Simulation summary

Calculations on substitutional P on Al sites at the NiAl(110)/TaN(0001) interface (WC-type TaN, Ta-terminated) (on the most open Al position, 1 solute per 1.51 nm², 13:20 surface-cell ratio, 16.1° in-plane rotation, TaN under 1.5% and -0.6% strain) with r²SCAN (remark: not checked against measurements; an idealized interface, with no sites tried inside the TaN) yield a solute segregation energy, referenced to a substitutional site in bulk NiAl (negative values favour segregation) of -0.76 eV.

With r²SCAN+rVV10, we obtain for a free-standing (100) film of 6 cation layers cut from antipolar orthorhombic (Pbca) Hf0.5Zr0.5O2 (indexed on a 10.0 × 5.2 × 5.1 Å cell, Hf and Zr in alternate planes, at -1.5% biaxial strain, bare) (remark: not checked against measurements) an average metal–oxygen bond distance for O bonded to 2 cations on the side with the lower vacuum level of 1.99 Å, an average Bader charge of O bonded to 2 cations at the surface with the lower vacuum level of -1.24 e, an average metal–oxygen bond distance for O bonded to 4 cations on the side with the lower vacuum level of 2.20 Å and an average Bader charge of O bonded to 4 cations at the surface with the lower vacuum level of -1.36 e.

Calculations on the reaction Mo(CO)6 → Mo(CO)5* + CO at a full inhibitor layer of butyltrihydroxysilane (bound by Si(nBu)(OH)3 + NH2* → SiC4H11O3* + NH3; 3.4 per nm²) on amorphous Si₃N₄ with surface densities of 4.3 NH₂ and 4.3 NH per nm² (1.16 nm² of surface per supercell) with r²SCAN+rVV10 (remark: not checked against measurements; from a constrained structure, not a true saddle; its edge-sharing tetrahedra may be unusually reactive; one patch of a glass that a learned potential made; the slab has a lower form) yield a transition-state energy relative to the separated reactants of 3.62 eV, a surface reaction barrier starting from the adsorbed state of 4.11 eV and a shift of the transition-state energy by the inhibitor, inhibited less uninhibited surface, each at its best site of 3.08 eV.

With rev-vdW-DF2, we obtain for the splitting of adsorbed CHNH₂ into adsorbed CNH₂ and one hydrogen adatom on the silicon-terminated (101̄1) plane of hexagonal MoSi₂ (remark: not checked against measurements) a surface reaction energy ΔE, each adsorbate in its own cell of 0.06 eV.

With RPBE, we obtain for Fe [Im-3m] (in tension along [100], other stresses relaxed) (remark: the same calculation in PBEsol missed its lab check; functionals differ widely for this metal) an ideal tensile strength (ITS, first local maximum in true stress) of 9.29 GPa.

With HSE06 ΔSCF on r²SCAN+rVV10 geometries, we obtain for an N atom (in C4H12NSi; bonded to 2 C and Si; accepting an H bond from O) of reacted SiH2(NEt2)2 (split into C4H12NSi (on O) and C4H10N (on Si)) on dehydrated a-SiO₂ (strained, exposed Si sites, 1.4 free OH nm⁻²) (surface coverage 0.69 nm⁻²) (remark: not checked against measurements; one small patch, and a learned potential made the glass; the surface is metastable, as it has a lower form; other products may be lower) a core-level N 1s binding-energy shift (relative to N bonded to 2 C and Si in gaseous SiH2(NEt2)2) of 0.65 eV.

Calculations on an oxygen vacancy paired with a hydrogen interstitial in sapphire (alumina) (charge -1, atom: Al with 1 H at 1.78 Å and 4 O at 1.92 to 2.14 Å, 1.4 Å from the defect) with HSE06 ΔSCF on r²SCAN geometries (remark: such values missed their lab check, which had only other elements) yield an Al 2p core-electron binding energy shift (ΔCEBE) relative to the pristine lattice of -1.12 eV.

With transition-state theory on optB88-vdW//r²SCAN+rVV10, we obtain for the reaction [C5HF6O2]* + Ru(EtCp)2 → EtCp* + [C5HF6O2]Ru(EtCp)* (Ru(EtCp)2 = bis(ethylcyclopentadienyl)ruthenium) at a full inhibitor layer of hexafluoroacetylacetone (enol) (bound by Hhfac → C5HO2F6* + ½ H2; 2.7 per nm²) on Cu(111) (clean surface) (10 Pa gas pressure, 1.48 nm² cell) (remark: not checked against measurements; from a constrained structure, not a true saddle; the final products' energy is unknown; with estimated vibrations) a log₁₀ of the net reaction rate per surface site (s⁻¹) at 150 °C, side reactions ignored of -32.9, a log₁₀ of the net reaction rate per surface site (s⁻¹) at 250 °C, side reactions ignored of -26.7 and a log₁₀ of the net reaction rate per surface site (s⁻¹) at 350 °C, side reactions ignored of -22.5.

Calculations on a C atom (in C9H17N2Zr; bonded to H, 2 C and Zr; one of 5 alike) of reacted ZrCp(NMe2)3 (split into C9H17N2Zr (on O and Zn) and C2H6N (on Ga)) on clean surface of InGaZnO₄ in the amorphous phase (surface coverage 0.86 nm⁻²) with HSE06 ΔSCF on r²SCAN+rVV10 geometries (remark: its lab check passed, but had no case like this; one small patch, and a learned potential made the glass; other products may be lower) yield an EB(C 1s) (adsorbate-free surface E_vac = 0, calibrated to one experimental line) of 291.44 eV.

With PBE0-D3(BJ) on r²SCAN+rVV10 geometries, we obtain for the reaction Si-O + NH3 → Si-NH2 + H-O of one molecule with one Si-O bond in non-crystalline Al₂SiO₅ (for one 1.61 Å Si–O bond chosen for a low-energy transition state, attacked Si bonded to 4 O, leaving O bonded to 1 Si and 1 Al with a bond angle of 122°) (remark: not checked against measurements; a learned potential made the glass; other bonds change too; the search is unsure in glasses with a metal) a pre-reaction complex (PRC) formation energy from the free gas molecule and the empty glass host of -0.71 eV.

With rev-vdW-DF2, we obtain for the bond scission of adsorbed HCN that gives CH* and N* on rhodium (111) (remark: not checked against measurements) a surface reaction energy ΔE, each adsorbate in its own cell of -0.73 eV.

Calculations on Al substituting for Ti at the (113) twin boundary in C54 TiSi2 (one solute atom per 0.72 nm², with a the shortest axis and c the longest) with GGA-PBEsol (remark: not checked against measurements) yield a lowest segregation energy, referenced to a substitutional site in bulk TiSi₂ (negative values favour segregation) of -1.33 eV.

With CCSD(T)//ωB97X-D3(BJ), we obtain for the electron-induced heterolytic cleavage SiOFBr → SiOBr⁺ + F⁻ in the gas phase (remark: not checked against measurements) a thermochemical threshold Eth(0 K) of 11.76 eV.

Calculations on a nickel interstitial in 3R-molybdenum disulfide [R3m] with r²SCAN+rVV10 yield a QTAIM charge of the Ni atom with the defect in the +1 charge state of 0.53 e and a QTAIM charge of the Ni atom with the defect in the 0 charge state of 0.42 e.

Calculations on a cobalt interstitial in C (carbon) [Fd3̄m] (-1 charge state, 1 × 10²⁰ defects per cm³, excluding phonon scattering by free carriers) with PBEsol (partly with r²SCAN force constants) + T-matrix and Boltzmann transport (remark: the same calculation in r2SCAN missed its lab check on dopants that give free carriers; from a small supercell, whose images affect the defect strongly) yield a mean inverse phonon lifetime at 4 THz from defect-induced force-constant changes alone of 5.3 ns⁻¹, a mean inverse phonon lifetime at 6 THz from defect-induced force-constant changes alone of 52 ns⁻¹, a mean inverse phonon lifetime at 8 THz from defect-induced force-constant changes alone of 380 ns⁻¹, a mean inverse phonon lifetime at 12 THz from defect-induced force-constant changes alone of 240 ns⁻¹, a mean inverse phonon lifetime at 16 THz from defect-induced force-constant changes alone of 210 ns⁻¹ and a mean inverse phonon lifetime at 24 THz from defect-induced force-constant changes alone of 180 ns⁻¹.

With CCSD(T)//ωB97X-D3(BJ), we obtain for dissociative electron capture by gaseous MoHF₃ to give MoHF₂⁻ and atomic fluorine (remark: not checked against measurements) a thermochemical threshold Eth(0 K) of 3.78 eV.

With ωB97X-D3(BJ), we obtain for gaseous B(tBu)Cl2 (name: (tert-butyl)dichloroborane) a zero point energy (ZPE) of 3.515 eV.

Calculations on the gas-phase reaction WO2Br2 → WO2Br + Br with a collision-limit estimate on ωB97M-V//PBE0-D3(BJ) with Lindemann falloff (remark: not checked against measurements) yield a lg(k_upper / s⁻¹) at 300 °C, 100 Pa of N₂ of -17.2.

With LAK + Boltzmann transport with a constant mean free path, we obtain for LiNi2Sn [Fm-3m] (r2SCAN structure) (remark: not checked against measurements; the lattice has imaginary phonons at 295 K in one or more functionals) an orbital MR (B ⊥ I, Bλ = 100 T nm, three-axis average) of 0.86 %, an orbital MR (B ⊥ I, Bλ = 1000 T nm, three-axis average) of 21 %, an orbital Δρ∥/ρ0 averaged over three axes at Bℓ = 100 T·nm of 0.13 % and an orbital Δρ∥/ρ0 averaged over three axes at Bℓ = 1000 T·nm of 3.8 %.

Calculations on the intrinsic stacking fault on (111) in Ge [Fd-3m] with r²SCAN with an RPA correction yield a planar fault energy of 70.6 mJ/m².

With B2GP-PLYP-D3(BJ)//ωB97X-D3(BJ), we obtain for the gas-phase electron-impact dissociative ionization e + IrH(CO) → Ir(CO)⁺ + H + 2e (remark: not checked against measurements; includes a large, rough spin-orbit shift) a thermochemical threshold Eth(0 K) of 11.46 eV.

Calculations on the gas-phase dissociative electron attachment e⁻ + BMe2(NEtMe) → BMe(NEtMe) + CH3⁻ with ωB97M-V//ωB97X-D3(BJ) (remark: not checked against measurements) yield a thermochemical threshold Eth(0 K) of 4.37 eV.

Calculations on the reaction O-H* + ZnEt2 → O-ZnEt* + C2H6 (first ligand exchange) on hydroxylated wurtzite ZnO(0001) (5.6 bridging OH nm⁻²) (slab model with a 1.08 nm² lateral cell) with transition-state theory on rev-vdW-DF2//r²SCAN+rVV10 (remark: r2SCAN+rVV10 missed its lab check on barriers; a barrierless path may exist; a higher saddle may lie on the way; the polar slab has an unscreened field) yield a log10 of the rate coefficient in s⁻¹ for the barrier crossing out of an intermediate at 100 °C of 0.6, a log10 of the rate coefficient in s⁻¹ for the barrier crossing out of an intermediate at 200 °C of 3.1, a log10 of the rate coefficient in s⁻¹ for the barrier crossing out of an intermediate at 300 °C of 4.7 and a log10 of the rate coefficient in s⁻¹ for the barrier crossing out of an intermediate at 400 °C of 5.8.

With r²SCAN + defect scattering theory, we obtain for an aluminum vacancy in Cu₂Al₃ [P3̄m1] (Al 2d site) (remark: not checked against measurements) an isotropic average of the dilute-limit defect resistivity per at.% of 11.9 μΩ cm per at.%, a Δρ0,a/c in the dilute limit of 11.2 μΩ cm per at.% and a dilute-limit defect resistivity per at.% for current along c of 13.2 μΩ cm per at.%.